According to HSE06-D3(BJ)//r2SCAN+rVV10 with a ωB97M-V cluster correction, the etch step Cl(g) → Cl (on its neighbour Si), with the surface's C-Si (the named bond) parted (the first reaction of Cl• near the C-Si dimer bond of (*Si)2(*SiCl)CCl; C in place of the reacting Si atom) on Si(100)-(2×1), with one Cl on each dimer atom (1.18 nm² cell) (remark: not checked against measurements; without the halogen atom's spin-orbit coupling) has an E_ads of the reactant prior to reaction (more negative = stronger binding) of -0.17 eV.
At the HSE06-D3(BJ)//r2SCAN+rVV10 level, the reaction O-AlMe(OiPr)* + H2O → O-AlMe(OH)* + iPrOH (co-reactant's ligand exchange; following O-H* + AlMe2(OiPr) → O-AlMe(OiPr)* + CH4; the grafted Al is bonded to one O and one OH of the surface) on α-cristobalite SiO2(101) surface with 4.9 single silanol groups/nm² (computational cell spanning 1.63 nm^2) (remark: not checked against measurements; includes a rearrangement of the surface) shows an E(pre-reaction complex) − E(surface) − E(gas-phase reactant) of -0.97 eV.
At the HSE06-D3(BJ)//r2SCAN+rVV10 level, the etch step (*Ge)(*GeF)GeF2 + HF(g) → (*Ge)GeF3 + *GeHF (HF breaking the Ge-Ge chain bond; once the site has reacted with 1 F2) on Ge(110) with a monolayer of F (one on each outermost Ge atom) (lateral cell size: 1.36 nm²) (remark: not checked against measurements) shows an E_ads = E(surface + reactant) − E(surface) − E(reactant) of -0.34 eV and an energy of the product state with respect to the non-interacting reactants of -0.23 eV.
At the HSE06-D3(BJ)//r2SCAN+rVV10 with a CCSD(T) cluster correction level, the reaction N-Zr(NH2)(NMe2)2* + NH3 → N-Zr(NH2)2(NMe2)* + HNMe2 (co-reactant's ligand exchange; following N-H* + Zr(NMe2)4 → N-Zr(NMe2)3* + HNMe2 and then N-Zr(NMe2)3* + NH3 → N-Zr(NH2)(NMe2)2* + HNMe2; the grafted Zr is bonded to one NH and one NH2 of the surface) on β-Si3N4(0001) with 6.0 NH2 and 6.0 NH per nm² (1.50 nm² cell) (remark: not checked against measurements; includes a rearrangement of the surface) shows an E(pre-reaction complex) − E(surface) − E(gas-phase reactant) of -0.54 eV.
At the HSE06-D3(BJ)//r2SCAN+rVV10 level, the reaction AlMe3 → AlMe2* + Me* (dissociative adsorption) on m-WO3(001) (clean) (1.08 nm² simulation cell) (remark: not checked against measurements; charge probably enters the slab's conduction band, so it's sensitive to the k-mesh and method) shows an adsorption energy before reaction, E(adsorbed) − E(separated) of -1.12 eV.